First-principles data

Q: What does DFT-PBEsol give for CuAu-ordered AlGaAs2 [P-4m2]?
A: The energy of mixing from AlAs and GaAs in the F-43m structure is 3.393 meV/atom.